First-principles data

## MnFeNi2P2 (Pmn21), +2% uniaxial strain along [100], other dimensions held
PBE results
mean NN distance: 2.219 Å
shortest Mn nearest-neighbour distance: 2.278 Å
distance from Mn to its farthest first-shell neighbor: 2.408 Å